NH2/NH-terminated β-Si3N4(0001) (6.0 and 6.0 nm⁻², respectively), reaction N-H* + SiHCl3 → N-SiCl3* + H2 (first ligand exchange), 1.50 nm² surface cell
functional: transition-state theory on HSE06-D3(BJ)//r2SCAN+rVV10 with a CCSD(T) cluster correction
remark: r2SCAN+rVV10 missed its lab check on barriers
log10(kf/s⁻¹) at 300 °C starting from the adsorbed pre-reaction complex: -0.3
log10(kf/s⁻¹) at 400 °C starting from the adsorbed pre-reaction complex: 1.5

H-terminated InP(001)-(2×2), reaction Ga(C2H5)3(g) + H* → Ga(C2H5)2* + C2H6(g) (exchange with a surface group; the molecule's C atom bonds to the surface group's H atom, and the rest of the molecule stays on the surface) at a surface P atom, 1.39 nm² periodic cell with one H atom on every dimer
functional: transition-state theory on rev-vdW-DF2//r2SCAN+rVV10
remark: not checked against measurements
lg(k/s⁻¹), adsorbed state → TS, at 400 °C: 6.5
lg(k/s⁻¹), adsorbed state → TS, at 550 °C: 7.6
lg(k/s⁻¹), adsorbed state → TS, at 700 °C: 8.4

(2×1) Si(100) with H on every dimer atom, one each, etch step (*Si)SiF3 → *SiF + SiF2(g) (SiF2 leaving; once the site has reacted with 2 HF), surface unit cell of 1.18 nm²
functional: transition-state theory on r2SCAN+rVV10
remark: this method missed its lab check on barriers
log10 of the rate constant for crossing the barrier (in s⁻¹) at 25 °C: -23.4
log10 of the rate constant for crossing the barrier (in s⁻¹) at 250 °C: -7.6
log10 of the rate constant for crossing the barrier (in s⁻¹) at 600 °C: 0.9

adsorbate-free Ge(001)-(2×1), reaction AsH3(g) → AsH2* + H* (dissociative adsorption; AsH2 goes to the Ge atom and H to the Sn atom) at neighbouring atoms of two dimers in one row (bare Ge and bare Sn), surface cell area 2.56 nm²
functional: transition-state theory on rev-vdW-DF2//r2SCAN+rVV10
remark: r2SCAN+rVV10 missed its lab check on barriers; the adsorbed state is at another site
lg(k/s⁻¹), adsorbed state → TS, at 300 °C: 7.3
lg(k/s⁻¹), adsorbed state → TS, at 400 °C: 8.0
lg(k/s⁻¹), adsorbed state → TS, at 500 °C: 8.6

H-terminated Ge(110) except at the reaction site, reaction SiH3* + H* → SiH2* + H2(g) (elimination from an adsorbed fragment; the group's H leaves with the other site's H) at two bonded surface atoms (Ge-SiH3 and Ge-H), surface cell area 1.36 nm²
functional: transition-state theory on HSE06-D3(BJ)//r2SCAN+rVV10
remark: not checked against measurements
log10 of the rate constant in s⁻¹ at 300 °C: -6.4
log10 of the rate constant in s⁻¹ at 400 °C: -3.5
log10 of the rate constant in s⁻¹ at 500 °C: -1.4

Si(001)-(2×1) with first-layer atoms of Ge and all other surface sites capped by H, reaction SiH2* → Si* + H2(g) (elimination from an adsorbed fragment; the group's H leaves with one of its own H atoms) bridging neighbouring atoms of two dimers in one row (Ge and Ge), surface cell area 2.36 nm²
functional: transition-state theory on HSE06-D3(BJ)//r2SCAN+rVV10
remark: not checked against measurements
log10 of the rate constant in s⁻¹ at 400 °C: -1.0
log10 of the rate constant in s⁻¹ at 600 °C: 2.4
log10 of the rate constant in s⁻¹ at 800 °C: 4.5
log10 of the rate constant in s⁻¹ at 1000 °C: 6.0

Ru(0001), with a quarter layer of O in hcp hollows (2×2), reaction MeOH → OMe* + H* (dissociative adsorption), 1.01 nm² cell
functional: transition-state theory on r2SCAN+rVV10
remark: this method missed its lab check on barriers
lg(k/s⁻¹), adsorbed state → TS, at 100 °C: 4.5
lg(k/s⁻¹), adsorbed state → TS, at 200 °C: 6.3
lg(k/s⁻¹), adsorbed state → TS, at 300 °C: 7.5
lg(k/s⁻¹), adsorbed state → TS, at 400 °C: 8.3

H-terminated 4H-SiC(000-1) with bilayer steps, reaction H* + H* → H2(g) (recombinative desorption) at an atom of a step's edge and a top atom bonded to it (Si-H and C-H), surface cell area 2.62 nm²
functional: transition-state theory on RPBE//r2SCAN+rVV10
remark: r2SCAN+rVV10 missed its lab check on barriers
log10 of the rate constant in s⁻¹ at 1100 °C: 1.9
log10 of the rate constant in s⁻¹ at 1350 °C: 3.8
log10 of the rate constant in s⁻¹ at 1600 °C: 5.1